compound, space group, system, theory, remark, result
amorphous InGaZnO_x (In/Ga/Zn molar ratio 2/1/1), -, "Ga atom (bonded to 4 O at 1.83 to 1.92 Å), defect-free, quenched sample 8", HSE06 on r²SCAN geometries, such values missed their lab check; a learned potential made the glass, quadrupole coupling C_Q of ⁷¹Ga 17.1 MHz
pristine W(110) slab, -, "band of the symmetric N-C stretch of CH3 bonded to N (one mode per cell) at the reacting site after the step SiMe3(NMe2) → SiMe3* + NMe2*, 1.1 nm² cell", r²SCAN+rVV10, not checked against measurements; the product may have lower forms, "infrared intensity (per cell, field normal to the surface) 6.5 km/mol"
BN, No. 216, "interstitial B (Bᵢ), net spin 1 μB at charge 0 and 0 μB at charge -1", HISS, "such barriers missed their lab check, and real ones can be far lower", classical capture barrier from the configuration-coordinate curves (electron capture at charge 0) 0.73 eV; Marcus capture barrier (electron capture at charge 0) 0.68 eV
Ru(acac)2(CO)2 adsorbed on Ru(10-15) precovered with 5.9 O per nm², -, "1.69 nm² cell, acac: acetylacetonate", rev-vdW-DF2, "the layer rearranges into a higher form than its reference, and a lower one may exist; the search may have missed a lower arrangement of the layer", net Bader charge on the adsorbate -0.72 e; work function change on adsorption -1.45 eV; highest harmonic wavenumber of the adsorbate 3106 cm-1